Ga substituting for Ge (next to 6 Ge, 2 Ti and 4 W) in WTiGe2 (Pmm2) (12.5% Ga) was studied in DFT (PBEsol), where its DOS within ~0.4 eV of E<sub>F</sub> equals 0.496 states/eV per atom.

HfZr3CN3 (R3m) was studied in DFT (PBEsol), where its DOS within ~0.4 eV of E<sub>F</sub> equals 0.295 states/eV per atom.

In substituting for Pt (next to 6 Se) in Pt3S2Se4 (P-3m1) (1 in 12) was studied in r2SCAN+D3(BJ)-ATM, where its DOS within ~0.4 eV of E<sub>F</sub> equals 0.155 states/eV per atom.

Within RPBE, Ge4 Hf4 Sc3 Si4 Zr1 (Cm, #8) is found to have a DOS within ~0.4 eV of E<sub>F</sub> of 0.430 states/eV per atom.

Within DFT (PBE), Cd substituting for Pt in Pt (Fm-3m) (1 in 27) is found to have a DOS within ~0.4 eV of E<sub>F</sub> of 1.364 states/eV per atom.

Within DFT (r2SCAN), Ge1 Ni1 Pt1 (Pmmn, #59) is found to have a DOS within ~0.4 eV of E<sub>F</sub> of 0.443 states/eV per atom.

Within DFT (r2SCAN), a Sn atom occupying an Al lattice site (SnAl) (site 2 of 3) in Al6 Nb1 Ti1 (Cmmm, #65) (4.17% Sn doping) is found to have a DOS within ~0.4 eV of E<sub>F</sub> of 0.277 states/eV per atom.

Within DFT (PBEsol), C1 N3 Nb2 Ti2 (Cmmm, #65) is found to have a DOS within ~0.4 eV of E<sub>F</sub> of 0.386 states/eV per atom.

A neutral Al vacancy (VAl) (site 1 of 2) in Al3 B8 Mg1 (Pmmm, #47) (supercell of 48 atoms) was studied in DFT (LDA), where its DOS within ~0.4 eV of E<sub>F</sub> equals 0.110 states/eV per atom.

Within DFT (PBE), C1 Ge1 Si2 (P3m1, #156) is found to have a DOS within ~0.4 eV of E<sub>F</sub> of 0.157 states/eV per atom.

A neutral Nb vacancy in NbWSSe3 (P3m1) (24-atom cell) was studied in r2SCAN+D3(BJ), where its DOS within ~0.4 eV of E<sub>F</sub> equals 0.283 states/eV per atom.

Sn substituting for Al (site 2 of 2) in Al4Zr2C5 (R-3m) (8.33% Sn) was studied in LAK, where its DOS within ~0.4 eV of E<sub>F</sub> equals 0.112 states/eV per atom.

A Ga atom occupying a Si lattice site (GaSi) in MnP-type palladium monosilicide (25% Ga doping) was studied in DFT (PBE), where its DOS within ~0.4 eV of E<sub>F</sub> equals 0.244 states/eV per atom.

a (10-10)-oriented As1 W1 surface (P6<sub>3</sub>mc, #186) (10.5-Å-thick slab) was studied in DFT (LDA), where its DOS within ~0.4 eV of E<sub>F</sub> equals 0.519 states/eV per atom.

C substituting for N (next to 3 Mg and 2 Sn) in MgSnN2 (P-6m2) (1 in 16) was studied in DFT (PBE) (remark: doubtful), where its DOS within ~0.4 eV of E<sub>F</sub> equals 0.181 states/eV per atom.

Within DFT (r2SCAN), C1 N1 Zr2 (P4/mmm, #123) is found to have a DOS within ~0.4 eV of E<sub>F</sub> of 0.235 states/eV per atom, a Voigt–Reuss–Hill shear modulus of 185.2 GPa, an isotropic Young's modulus in the Voigt–Reuss–Hill (VRH) scheme of 445.0 GPa, a ZrN–ZrC mixing energy (Fm-3m endmembers as reference) of -55.23 meV/atom, an isotropic Poisson ratio (VRH) of 0.202 and a longitudinal wave velocity of the polycrystalline aggregate of 8.477 km s⁻¹.

F substituting for O (site 1 of 3) in RuIr3O8 (Cmmm) (6.25% F) was studied in DFT (PBEsol), where its DOS within ~0.4 eV of E<sub>F</sub> equals 0.468 states/eV per atom.

Within DFT (LDA), a Zn atom occupying an Al lattice site (ZnAl) in Al2 Cu1 (P-3m1, #164) (12.5% Zn doping) is found to have a DOS within ~0.4 eV of E<sub>F</sub> of 0.275 states/eV per atom.

Within DFT (LDA), a neutral Ru-on-Rh antisite in Ru3Rh (P-6m2) (36-atom cell) is found to have a DOS within ~0.4 eV of E<sub>F</sub> of 0.878 states/eV per atom.

Within r2SCAN+SOC, Hf1 N5 Ti1 Zr3 (R3m, #160) is found to have a DOS within ~0.4 eV of E<sub>F</sub> of 0.314 states/eV per atom.

ThCr2Si2-type LaCo<sub>2</sub>P<sub>2</sub> was studied in DFT (PBE), where its DOS within ~0.4 eV of E<sub>F</sub> equals 0.794 states/eV per atom.

Hf2 N5 Nb1 Zr2 (C2/m, #12) was studied in DFT (PBE), where its DOS within ~0.4 eV of E<sub>F</sub> equals 0.324 states/eV per atom.

A two-dimensional (2D) nanosheet of Se4 V1 W1 was studied in DFT (PBE) (remark: doubtful), where its DOS within ~0.4 eV of E<sub>F</sub> equals 0.496 states/eV per atom and its spin polarisation of the electronic states near the Fermi level equals -10.12 %.

Co2 Ni1 Si6 (C2/m, #12) was studied in r2SCAN+rVV10, where its DOS within ~0.4 eV of E<sub>F</sub> equals 0.235 states/eV per atom.